DFT results

We ran r2SCAN+rVV10 on Fm-3m CrN(100) on Pm-3m RbMnF3(100) and found that its work of separation is 1.88 J/m², its shortest distance across is 2.07 Å and its interface dipole is 1.05 eV.